Simulation summary

Q: What does r2SCAN+rVV10 give for Ag2GeTeS2 (space group Imm2)?
A: The silver 4d occupation number per atom is 9.8, the centroid of the occupied Ag 4d PDOS (E_VBM = 0) is -3.63 eV, the germanium 4s occupation number per atom is 1.3, the centroid of the occupied Ge 4s PDOS (E_VBM = 0) is -10.28 eV, the germanium 4p occupation number per atom is 2.3 and the tellurium 5s occupation number per atom is 1.8.

Q: What does DFT-r2SCAN give for Sr₂Mg₆Au₃ (space group P6̄2m, hexagonal)?
A: The volume is 25 Å³/atom.

Task: estimate the DFT-r2SCAN result for Er2Mn12P7 (space group P-6).
Answer: K0 89 GPa

Q: What does DFT-r2SCAN give for LiEuCo₄P₄ (space group P4/mmm, tetragonal)?
A: The volume-normalized absorption cross section of a small nanosphere in water (400–700 nm) is 22 μm²/μm³ and the volume-normalized absorption cross section of a small nanosphere in water (700–1350 nm) is 6.5 μm²/μm³.